1. trigonal CsNa2Cl3 (#164): PET-OMAD-S (machine-learned potential) c44 15.23 GPa, Poisson's ratio (Voigt–Reuss–Hill average) 0.271, longitudinal wave velocity of the polycrystalline aggregate 3.498 km/s, polycrystalline transverse sound velocity 1.961 km/s, Debye temperature (elastic) 215.9 K